Calculated properties

According to r²SCAN, the intermetallic YTh₂ (11-20) surface (P6/mmm) has a work function of 3.59 eV.
According to LDA, the SrCa₂CuZn₂Si₃ (001) surface (Cmcm) has a work function of 2.03 eV.
At the r²SCAN level, the CoSeS (100) surface (P2₁3) shows a work function of 4.73 eV.
According to r²SCAN+rVV10, the (01-18) surface plane of BaAlC (barium aluminum carbide) (R-3m) has a work function of 2.46 eV.